Simulation summary

When a surface Ta atom (bonded to 10 Ta, and to O of the adsorbate; 0.1 Å above the adsorbate-free surface's top heavy atom; one of 3 alike) beside adsorbed atomic O on clean Ta(110) surface (coverage 0.81 per nm²) is calculated with r²SCAN ΔSCF on r²SCAN+rVV10 geometries, the Ta 4f7/2 binding energy (referenced to the Fermi level, calibrated to one measured line) is 22.38 eV, the Ta 4f7/2 binding energy shift relative to the substrate peak is 0.81 eV, the initial-state Ta 4f7/2 chemical shift referenced to the substrate signal is 0.91 eV and the Ta 4f7/2 final-state shift vs. the substrate line is -0.10 eV.